Computed values

Sc2Cd3SnO8 (Cm) (+2% uniaxial strain along [001]) was studied in SevenNet-0+D3(BJ) (machine-learned potential), where its ΔE vs. the undeformed cell equals 1.531 meV atom⁻¹ and its uniaxial stress (tension positive) equals 1.801 GPa.

Within PBE, barium titanate (BaTiO₃) (Amm2) (+2.4% equibiaxial strain in (001)) is found to have a ΔE vs. the undeformed cell of 13.12 meV atom⁻¹ and an avg. in-plane stress (+ = tension) of 6.470 GPa.

Within rigid-ion Morse (force field), Al2 O5 Zr1 (Cmcm) (+3% biaxial strain in (001), no Poisson relaxation) is found to have a ΔE vs. the undeformed cell of 27.29 meV atom⁻¹ and an avg. in-plane stress (+ = tension) of 12.04 GPa.

Ni3 Pt1 Si4 (R3) (-3% equibiaxial strain in (0001)) was studied in PET-OMAD-S (machine-learned potential), where its ΔE vs. the undeformed cell equals 10.69 meV atom⁻¹ and its avg. in-plane stress (+ = tension) equals -4.563 GPa.

Within LDA, Sn4S5Se3 (R3m) (-2.25% uniaxial strain along [1-100], other dimensions held) is found to have a ΔE vs. the undeformed cell of 3.481 meV atom⁻¹ and a uniaxial stress (tension positive) of -2.154 GPa.

Within PET-OMat-S+D3(BJ) (machine-learned potential), an atomically thin sheet of In4 S1 Se3 (biaxial in-plane strain ε = +0.8%) is found to have a ΔE vs. the undeformed cell of 0.930 meV atom⁻¹ and a mean normal membrane stress (tension positive) of 0.529 N/m.

Ge3 N8 Sn3 (C2) (uniaxial [100] strain of +1%, laterally clamped) was studied in r²SCAN, where its ΔE vs. the undeformed cell equals 0.849 meV atom⁻¹ and its uniaxial stress (tension positive) equals 2.588 GPa.

Within PBEsol, an atomically thin sheet of Ga2 Se1 Te1 (uniaxially strained in-plane by -1%, normal to a shortest lattice vector) is found to have a ΔE vs. the undeformed cell of 0.753 meV atom⁻¹ and a uniaxial membrane stress (negative in compression) of -0.646 N/m.